With PBEsol+DMFT, we obtain for the chromium gold telluride CrAuTe₄ [No. 10] (remark: not the ground state) a calculated band gap of 0.00 eV.